First-principles data

Ba7SiO4(BO3)3Br (P63mc, #186) by r²SCAN → modulus of elasticity in shear 30.1 GPa, elastic modulus 79.1 GPa, Poisson's ratio 0.31, density ρ 5.30 g/cm3, bulk modulus (K) 70.1 GPa, universal anisotropic index 0.17
Ag2ZnBi (P4/mmm) by r²SCAN → modulus of elasticity in shear 16.8 GPa, elastic modulus 46.9 GPa, Poisson's ratio 0.40, density ρ 10.1 g/cm3, bulk modulus (K) 75.2 GPa, universal anisotropic index 0.45
MoIr5Ga4 (P4/mmm) by r²SCAN → modulus of elasticity in shear 98.6 GPa, elastic modulus 263 GPa, Poisson's ratio 0.33, density ρ 15.8 g/cm3, bulk modulus (K) 261 GPa, universal anisotropic index 0.64
LaAu2InGe (P4/nmm, #129) by r²SCAN → modulus of elasticity in shear 35.7 GPa, elastic modulus 95.0 GPa, Poisson's ratio 0.33, density ρ 10.7 g/cm3, bulk modulus (K) 92.4 GPa, universal anisotropic index 0.63